{"compound": "gallium zinc oxide (amorphous, 2 Ga per 1 Zn)", "system": "Ga atom (neighbours O at 1.82, 1.84 and 1.88 Å; H at 1.58 Å; nearest metal Zn at 2.90 Å; 1.58 Å from the defect) at an O vacancy with one H 4.1 Å away (charge -1; as H on metal; the missing O was bonded to 2 Ga and 1 Zn; the metals nearest to the vacant site are Zn at 1.3 Å, Ga at 1.4 Å, Ga at 2.5 Å, Ga at 3.3 Å and Ga at 3.7 Å)", "method": "r²SCAN ΔSCF", "remark": "not checked against measurements; a learned potential made the glass; metals trap two of the electrons; includes a lasting rearrangement of the glass; without the cell's charged background, about 0.2 eV higher per unit of positive charge", "core-level Ga 2p binding-energy shift (relative to its element's mean in the defect-free film) [eV]": -0.11}
{"compound": "amorphous indium gallium zinc oxide with an atomic ratio of In:Ga:Zn = 2:3:1", "system": "O atom (bonded to 2 In and 1 Ga at 1.88 to 2.18 Å), quenched sample no. 3, free of defects", "method": "LAK on r²SCAN geometries", "remark": "such values missed their lab check; a learned potential made the glass", "quadrupole coupling C_Q of ¹⁷O [MHz]": 3.35}
{"compound": "[Hg(NH2OH)(OH)(H2O)]+ in water", "system": "T-shaped, singlet, ligand bound by 1 amine N, protonated at O on N; ligand, in any protonation state: hydroxylamine", "method": "B3LYP-D4/C-PCM with 12 explicit outer waters", "mean bond length from Hg to the ligand's amine N [Å]": 2.097, "mean bond length from Hg to hydroxide [Å]": 2.013, "mean bond length from Hg to water [Å]": 2.651, "number of hydrogen bonds donated to the outer waters": 6, "number of hydrogen bonds accepted from the outer waters": 2}
{"compound": "atomic I adsorbed on Al/Rh-terminated RhAl(110) precovered with 4.9 I per nm²", "system": "1.01 nm² cell", "method": "r²SCAN+rVV10//rev-vdW-DF2", "remark": "the same calculation in rev-vdW-DF2 missed its lab check on clean surfaces", "adsorption energy (negative if bound) [eV]": -2.20, "change in adsorption energy from the clean surface (positive if weaker) [eV]": 1.08}
{"compound": "wurtzite AlN", "space_group": "P63mc", "system": "Ru on Al's site, charge -2, 3 unpaired electrons, no free-carrier scattering, averaged over directions", "method": "PBEsol (partly with r²SCAN force constants) + T-matrix and Boltzmann transport", "remark": "the same calculation in r2SCAN missed its lab check on dopants that give free carriers; the defect's scattering is probably a little low; leaves out scattering by the defect's spin or reorientation", "lattice thermal conductivity at 300 K (1e17 defects/cm³) [W/(m K)]": 310, "lattice thermal conductivity at 300 K (1e18 defects/cm³) [W/(m K)]": 295, "lattice thermal conductivity at 300 K (1e19 defects/cm³) [W/(m K)]": 226, "lattice thermal conductivity at 300 K (1e20 defects/cm³) [W/(m K)]": 96.9, "lattice thermal conductivity at 300 K (1e21 defects/cm³) [W/(m K)]": 28.1}
{"compound": "the gas-phase oxidative addition Ir(CH2CHCH2)(CO)2 + SiH4 → IrH(CH2CHCH2)(SiH3)(CO)2", "method": "transition-state theory with Eckart tunneling on PBE0-D3(BJ)//ωB97X-D3(BJ)", "remark": "the same calculation in ωB97M-V missed its lab check on rates; overstated, as the saddle lies below the reactants; may be far slower at low pressure", "log10 of the rate constant in cm³ molecule⁻¹ s⁻¹ (100 °C, high-pressure limit)": -12.7, "log10 of the rate constant in cm³ molecule⁻¹ s⁻¹ (200 °C, high-pressure limit)": -12.7, "log10 of the rate constant in cm³ molecule⁻¹ s⁻¹ (300 °C, high-pressure limit)": -12.6, "log10 of the rate constant in cm³ molecule⁻¹ s⁻¹ (400 °C, high-pressure limit)": -12.6}
{"compound": "stibnite antimony sulfide", "system": "Ni interstitial", "method": "r²SCAN+rVV10 with HSE06 band edges", "remark": "a lower state may be missing; less sure for a partly filled d or f shell", "transition level above valence band (+1/0) [eV]": 0.94, "transition level below conduction band (+1/0) [eV]": 0.89, "transition level above valence band (0/-2) [eV]": 1.28, "transition level below conduction band (0/-2) [eV]": 0.54}
{"compound": "gaseous MgClI", "system": "name: chloroiodomagnesium", "method": "binary-encounter-Bethe (BEB) theory on G0W0 levels//ωB97X-D3(BJ)", "remark": "not checked against measurements", "electron energy at the peak of the ionization cross section [eV]": 56}